Calculated properties

orthorhombic BeZn₂SSe₂(1 0 0) surface (#44), 7.6 Å thick film by MACE-MPA-0 (machine-learned potential) -> surface energy σ 0.31 J m⁻²